Computed values

Task: estimate the transition-state theory on r2SCAN+rVV10 result for the etch step (*NH)3SiF + H2O(g) → (*NH)2SiF(OH) + *NH2 (H2O breaking the Si-N back bond; NH in place of three of the site's O neighbours) on hydroxylated α-cristobalite SiO2(101) with 4.9 single silanols per nm² (1.63 nm² surface cell) (remark: this method missed its lab check on barriers).
Answer: log10 of the rate per empty site in s⁻¹ for gas-phase reactant at 1 Torr crossing the barrier at 250 °C -5.8, log10 of the rate per empty site in s⁻¹ for gas-phase reactant at 1 Torr crossing the barrier at 600 °C -2.8, log10 of the surface reaction rate constant in s⁻¹ at 25 °C, from the adsorbed state -11.7, log10 of the surface reaction rate constant in s⁻¹ at 250 °C, from the adsorbed state -1.6 and log10 of the surface reaction rate constant in s⁻¹ at 600 °C, from the adsorbed state 3.8

Q: What does DFT-PBEsol give for a kink in the step along [1-11] on the (110) surface of Mo (Im-3m) (unreconstructed, from the vicinal (11 7 -2) surface with kinks 7.2 Å apart and terraces 8.6 Å wide) (remark: not checked against measurements; depends on the convention for the step's length, here its perpendicular projection)?
A: The kink formation energy (of one of its two sorts of kink) is 392 meV.

Task: estimate the HSE06 on r2SCAN geometries result for an O atom (bonded to 4 Zn; 3.46 Å from the defect) at an O vacancy (charge +2; the missing O was bonded to 4 Zn; nearest metals Zn at 2.0 Å, Zn at 2.1 Å, Zn at 2.2 Å, Zn at 2.8 Å and Zn at 3.3 Å) in a-In–Ga–Zn–O with cation ratio In:Ga:Zn = 1:1:4 (remark: such values missed their lab check; a learned potential made the glass).
Answer: electric quadrupole coupling constant C_Q of the O-17 nucleus -2.84 MHz

Q: What does DFT-r2SCAN give for B on Si's site next to C on N's site in beta-Si3N4 (P63/m) (charge +2, on the N site with 3 Si at 1.73 Å)?
A: The N Bader charge (one atom, 1.9 Å from the defect center) is -2.26 e, the N Bader charge (one atom, 2.0 Å from the defect center) is -2.26 e, the N Bader charge (one atom, 2.2 Å from the defect center) is -1.79 e, the N Bader charge (one atom, 2.3 Å from the defect center) is -2.26 e, the Si Bader charge (one atom, 2.5 Å from the defect center) is 3.01 e and the Si Bader charge (one atom, 2.7 Å from the defect center) is 3.02 e.

Task: estimate the harmonic transition-state theory on optB88-vdW//rev-vdW-DF2 result for AlH(CH3)2I(ads) + TiI3(ads) → Ti(CH3)I3(ads) + AlH(CH3)I(ads) on Al-terminated γ-TiAl(110) (remark: the same calculation in rev-vdW-DF2 missed its lab check on barriers; only an estimate, as no saddle converged).
Answer: log₁₀(k_−1/s⁻¹), reverse step, per site with θ = 1 for each reacting adsorbate, T = 300 °C 9.4

Q: What does RPBE//rev-vdW-DF2 give for the reaction H2* → 2 H* on Ru(0001) precovered with 2.5 chd per nm² (1.59 nm² cell, chd: 1,3-cyclohexadiene) (remark: not checked against measurements; an adsorbed state may be short-lived)?
A: The ΔEr (each adsorbed species calculated separately) is -0.65 eV.

Q: What does ωB97M-V//r2SCAN+rVV10 give for butanal adsorbed on Si(100)-(2×1), with one Cl on each dimer atom (coverage 0.85 per nm², reacted: its O on 1 Si, 1 of its C on 1 Si, inserted into a surface bond, and in the surface 1 Si-Si bond opened) (remark: not checked against measurements; other products may be lower)?
A: The reactive adsorption energy relative to the gas-phase molecule (negative = exothermic) is -1.42 eV.

Q: What does HSE06 on r2SCAN geometries give for a Ga atom (bonded to 4 O at 1.82 to 1.93 Å) in underdense amorphous InGaZnO4 of density 5.53 g/cm³ (no defects, quench #1) (remark: such values missed their lab check; a learned potential made the glass)?
A: The ⁷¹Ga quadrupole coupling C_Q (eQV_zz/h) is 19.2 MHz.

Task: estimate the optB88-vdW//rev-vdW-DF2 result for the elementary step NH3* → NH2* + H* on NH-covered Ir(111) with 5.8 preadsorbed NH per nm² (surface cell area 1.03 nm²) (remark: the same calculation in rev-vdW-DF2 missed its lab check on clean surfaces' barriers).
Answer: activation barrier relative to the adsorbed reactant 1.07 eV, Ea,rev (from separately adsorbed products) 0.71 eV, apparent activation barrier, referenced to the gas-phase reactant 0.45 eV and transition-state destabilization relative to the clean surface, both energies referenced to the gas (positive = less stable) 0.40 eV

Task: estimate the HSE06 on r2SCAN geometries result for interstitial Co in a-SiN:H with 20 at.% H (charge state q = -1, electron chemical potential at midgap, average over the cells' most stable sites) (remark: not checked against measurements; the glass is a bond-switching model; this method may prefer other sites).
Answer: solution energy relative to a free Co atom -1.44 eV

Q: What does LC-ωPBE-D3(BJ)/SMD//B3LYP-D4 give for aqueous-phase Si–N bond breaking by H3PO4 in silicon nitride modeled by the Si(NH2)F2-NH2 cluster (plus 3 explicit H2O, etchant conc. 1 M, proceeding associatively) (remark: this method missed its lab check; ωB97M-V's Si-N barriers are far below those from measured etch rates)?
A: The activation free energy at 25 °C (largest rise from the reactants or any earlier minimum) is 61.3 kJ mol⁻¹ and the log10 of the per-bond transition state theory rate in s⁻¹ at 25 °C in 1 M etchant is 2.1.

Task: estimate the PBE0-D3(BJ) result for the gas-phase reaction Si2H6 + NH3 → SiH3(NH2) + SiH4.
Answer: transition-state imaginary wavenumber (magnitude) 311 cm^-1, d(N-H) of the breaking bond in the transition state 1.096 angstrom, Si-Si distance of the breaking bond at the TS 3.046 angstrom, Si-H distance of the forming bond at the TS 2.211 angstrom and Si-N distance of the forming bond at the TS 1.869 angstrom